First-principles data

At the DFT (r2SCAN) level, an O atom (bonded to 2 In and 2 Zn; 3.53 Å from the defect) at interstitial H (charge +1; as a hydroxyl; nearest metals Zn at 2.3 Å, In at 2.5 Å, In at 2.5 Å, In at 2.7 Å and In at 2.8 Å) in amorphous In-Zn oxide (In:Zn = 1:3) (remark: not checked against measurements; a learned potential made the glass; without the cell's charged background, about 0.2 eV higher per unit of positive charge; with the core hole its sign may differ) shows an initial-state O 1s binding-energy shift (relative to its element's mean in the defect-free film) of 0.54 eV and an initial-state O 1s binding-energy shift (relative to the same atom without the defect) of 0.01 eV.
At the DFT (r2SCAN) level, an O atom (bonded to 3 In and 1 Ga; 3.44 Å from the defect) at interstitial H (charge -1; as H on metal; nearest metals In at 2.0 Å, In at 2.0 Å, Ga at 3.0 Å, Ga at 3.2 Å and In at 3.5 Å) in amorphous InGaO_x (In/Ga = 2/1) (remark: not checked against measurements; a learned potential made the glass; usually not the lowest form at this charge; includes a lasting rearrangement of the glass; without the cell's charged background, about 0.2 eV higher per unit of positive charge; with the core hole its sign may differ) shows an initial-state O 1s binding-energy shift (relative to its element's mean in the defect-free film) of 0.08 eV and an initial-state O 1s binding-energy shift (relative to the same atom without the defect) of 0.19 eV.
At the DFT (r2SCAN) level, an O atom (bonded to 1 In and 2 Ga; to 3 Ga without the defect; 3.05 Å from the defect) at an O vacancy (charge +2; the missing O was bonded to 1 In and 2 Ga; nearest metals Ga at 2.1 Å, Ga at 2.4 Å, In at 2.5 Å, Ga at 3.6 Å and Ga at 3.6 Å) in amorphous InGaO_x (In/Ga = 1/5) (remark: not checked against measurements; a learned potential made the glass; includes a lasting rearrangement of the glass; without the cell's charged background, about 0.2 eV higher per unit of positive charge; with the core hole its sign may differ) shows an initial-state O 1s binding-energy shift (relative to its element's mean in the defect-free film) of 0.13 eV and an initial-state O 1s binding-energy shift (relative to the same atom without the defect) of -0.27 eV.
At the DFT (r2SCAN) level, an O atom (bonded to 3 Ga; to 3 Ga and 1 Zn without the defect; 3.07 Å from the defect) at an O vacancy (charge +2; the missing O was bonded to 1 In, 1 Ga and 1 Zn; nearest metals Ga at 2.0 Å, Zn at 2.3 Å, In at 2.8 Å, Ga at 3.1 Å and Zn at 3.1 Å) in In-Ga-Zn oxide (amorphous, 1:4:1 metal atomic ratio) (remark: not checked against measurements; a learned potential made the glass; includes a lasting rearrangement of the glass; without the cell's charged background, about 0.2 eV higher per unit of positive charge; with the core hole its sign may differ) shows an initial-state O 1s binding-energy shift (relative to its element's mean in the defect-free film) of 0.08 eV and an initial-state O 1s binding-energy shift (relative to the same atom without the defect) of 0.24 eV.
According to DFT (r2SCAN), an O atom (of a hydroxyl; neighbours In at 2.18 Å (which has 5 O), In at 2.22 Å (4 O), In at 2.59 Å (6 O); H at 0.991 Å; 0.99 Å from the defect) at an O vacancy holding two H (charge +2; as one H on metal and a hydroxyl; the missing O was bonded to 4 In; nearest metals In at 1.9 Å, In at 2.4 Å, In at 2.5 Å, In at 2.9 Å and Zn at 3.5 Å) in amorphous In-Zn oxide (In:Zn = 2:1) (remark: not checked against measurements; a learned potential made the glass; without the cell's charged background, about 0.2 eV higher per unit of positive charge; with the core hole its sign may differ) has an initial-state O 1s binding-energy shift (relative to its element's mean in the defect-free film) of 0.84 eV and an initial-state O 1s binding-energy shift (relative to the same atom without the defect) of 1.67 eV.
At the DFT (r2SCAN) level, an O atom (bonded to 1 In and 3 Zn; 3.07 Å from the defect) at an O vacancy (charge +2; the missing O was bonded to 2 In and 2 Zn; nearest metals In at 2.4 Å, Zn at 2.5 Å, Zn at 2.7 Å, In at 2.8 Å and Zn at 2.9 Å) in amorphous In-Zn oxide (In:Zn = 1:2) (remark: not checked against measurements; a learned potential made the glass; includes a lasting rearrangement of the glass; without the cell's charged background, about 0.2 eV higher per unit of positive charge; with the core hole its sign may differ) shows an initial-state O 1s binding-energy shift (relative to its element's mean in the defect-free film) of -0.27 eV and an initial-state O 1s binding-energy shift (relative to the same atom without the defect) of 0.02 eV.
At the DFT (r2SCAN) level, an O atom (bonded to 2 Ga and 2 Zn; to 1 Ga and 2 Zn without the defect; 3.99 Å from the defect) at interstitial H (charge +1; as a hydroxyl; nearest metals Ga at 2.5 Å, Zn at 2.6 Å, Ga at 3.2 Å, Zn at 3.3 Å and Ga at 3.3 Å) in amorphous Ga-Zn oxide (Ga:Zn = 2:1) (remark: not checked against measurements; a learned potential made the glass; includes a lasting rearrangement of the glass; without the cell's charged background, about 0.2 eV higher per unit of positive charge; with the core hole its sign may differ) shows an initial-state O 1s binding-energy shift (relative to its element's mean in the defect-free film) of -0.18 eV and an initial-state O 1s binding-energy shift (relative to the same atom without the defect) of 1.20 eV.
According to DFT (r2SCAN), an O atom (bonded to 2 Ga and 1 Zn; 1.61 Å from the defect) at interstitial H (charge +1; as a hydroxyl; nearest metals Ga at 2.3 Å, Zn at 2.4 Å, Zn at 2.5 Å, Ga at 2.7 Å and Ga at 2.8 Å) in amorphous Ga-Zn oxide (Ga:Zn = 1:1) (remark: not checked against measurements; a learned potential made the glass; without the cell's charged background, about 0.2 eV higher per unit of positive charge; with the core hole its sign may differ) has an initial-state O 1s binding-energy shift (relative to its element's mean in the defect-free film) of 0.28 eV and an initial-state O 1s binding-energy shift (relative to the same atom without the defect) of 0.58 eV.
At the DFT (r2SCAN) level, an O atom (bonded to 1 In, 1 Ga and 1 Zn; 3.05 Å from the defect) at an O vacancy holding one H (charge +1; as H on metal; the missing O was bonded to 1 Ga and 3 Zn; nearest metals Zn at 1.8 Å, Zn at 1.8 Å, Zn at 2.2 Å, Ga at 2.7 Å and Zn at 3.3 Å) in In-Ga-Zn oxide (amorphous, 1:1:2 metal atomic ratio) (remark: not checked against measurements; a learned potential made the glass; without the cell's charged background, about 0.2 eV higher per unit of positive charge; with the core hole its sign may differ) shows an initial-state O 1s binding-energy shift (relative to its element's mean in the defect-free film) of -0.04 eV and an initial-state O 1s binding-energy shift (relative to the same atom without the defect) of 0.05 eV.
According to DFT (r2SCAN), an O atom (bonded to 1 In, 1 Ga and 2 Zn; 3.15 Å from the defect) at an O vacancy (charge 0; the missing O was bonded to 2 In, 1 Ga and 1 Zn; nearest metals Zn at 1.5 Å, Ga at 1.7 Å, In at 2.2 Å, In at 2.7 Å and In at 3.2 Å) in In-Ga-Zn oxide (amorphous, 3:2:1 metal atomic ratio) (remark: not checked against measurements; a learned potential made the glass; with the core hole its sign may differ) has an initial-state O 1s binding-energy shift (relative to its element's mean in the defect-free film) of 0.57 eV and an initial-state O 1s binding-energy shift (relative to the same atom without the defect) of 0.06 eV.
According to DFT (r2SCAN), an O atom (neighbours Zn at 1.95 Å (which has 4 O), Zn at 1.97 Å (4 O), Zn at 2.01 Å (4 O), Ga at 2.05 Å (3 O); 2.4 Å from the defect) at an O vacancy holding one H (charge -1; as H on metal; the missing O was bonded to 2 Ga and 1 Zn; nearest metals Ga at 1.4 Å, Ga at 1.6 Å, Zn at 1.7 Å, Zn at 3.2 Å and Zn at 3.3 Å) in amorphous GaZnO_x (Ga/Zn = 1/5) (remark: not checked against measurements; a learned potential made the glass; it may ionize in a larger cell; metals trap two of the electrons, and in HSE06 such forms are almost never as stable as charge +1; without the cell's charged background, about 0.2 eV higher per unit of positive charge; with the core hole its sign may differ) has an initial-state O 1s binding-energy shift (relative to its element's mean in the defect-free film) of -0.16 eV and an initial-state O 1s binding-energy shift (relative to the same atom without the defect) of -0.63 eV.
According to DFT (r2SCAN), an O atom (bonded to 1 In, 1 Ga and 2 Zn; 3.92 Å from the defect) at an O vacancy with one H 4.3 Å away (charge +1; as H on metal; the missing O was bonded to 3 Ga and 1 Zn; the metals nearest to the vacant site are Ga at 2.1 Å, Zn at 2.2 Å, Ga at 2.4 Å, Ga at 2.5 Å and Ga at 3.1 Å) in amorphous InGaZnO4 of low density (5.53 g/cm³) (remark: not checked against measurements; a learned potential made the glass; the structure isn't a minimum in HSE06; without the cell's charged background, about 0.2 eV higher per unit of positive charge; with the core hole its sign may differ) has an initial-state O 1s binding-energy shift (relative to its element's mean in the defect-free film) of 0.48 eV and an initial-state O 1s binding-energy shift (relative to the same atom without the defect) of 0.40 eV.